According to DFT-PBE, LaAlGe [I41md] (+0.75% uniaxial strain along [110]) has a mean transverse strain of -0.108 %.
At the DFT-PBE level, the hafnium tantalum niobium carbide HfTaNb2C4 [P-6m2, No. 187] (-0.75% uniaxial strain along [0001]) shows a mean transverse strain of 0.138 %.
At the DFT (r2SCAN) level, TaNbCN [P3m1, No. 156] (+2.4% uniaxial strain along [0001]) shows a mean transverse strain of -0.355 %.
At the DFT-PBEsol level, CSi2 [P-3m1, No. 164] (+1.5% uniaxial strain along [11-20]) shows a mean transverse strain of -0.225 %.
According to DFT-PBE, the titanium mercury carbide Ti2HgC2 [P4mm, No. 99] (-0.75% uniaxial strain along [110]) has a mean transverse strain of 0.151 %.
At the DFT-PBE level, 8H-SiC (+1.5% uniaxial strain along [11-20]) shows a mean transverse strain of -0.219 %.
At the DFT-PBEsol level, TaNbMo2Co8 [P3m1] (-1% uniaxial strain along [1-100]) shows a mean transverse strain of 0.281 %.
According to DFT-PBE, Ruddlesden–Popper Sr3Ti2O7 (-0.8% uniaxial strain along [110]) has a mean transverse strain of 0.195 %.
According to DFT-PBEsol, ZrTaC2 [R-3m] (+2% uniaxial strain along [0001]) has a mean transverse strain of -0.479 %.
According to DFT (r2SCAN), SnGe6C [P3m1, No. 156] (+1% uniaxial strain along [0001]) has a mean transverse strain of -0.132 %.
According to DFT-PBEsol, LiBO2 [I-42d, No. 122] (-1.5% uniaxial strain along [001]) has a mean transverse strain of 0.530 %.
At the PBE+D3(BJ) level, BiSb3Te6 [R3m, No. 160] (+1.2% uniaxial strain along [1-100]) shows a mean transverse strain of -0.400 %.
At the DFT-PBEsol level, Hf2ZrCN2 [P-3m1, No. 164] (+1% uniaxial strain along [0001]) shows a mean transverse strain of -0.252 %.
According to DFT-PBEsol, the magnesium lead oxide MgPbO2 [P4/nmm, No. 129] (+1.6% uniaxial strain along [001]) has a mean transverse strain of -0.059 %.
At the DFT-PBEsol level, KLaSn2O6 [P4/mmm] (+1% uniaxial strain along [001]) shows a mean transverse strain of -0.245 %.
According to DFT-PBEsol, Sr4As2O [I4/mmm, No. 139] (+1.5% uniaxial strain along [110]) has a mean transverse strain of -0.358 %.